Calculated properties

XeF2/monolayer WSe2, freestanding, molecular adsorption, coverage 0.66 nm⁻²
functional: r2SCAN+rVV10
closest nonbonded contact between adsorbate Xe and surface Se: 3.85 Å
largest Xe-F bond length change upon adsorption: 0.010 Å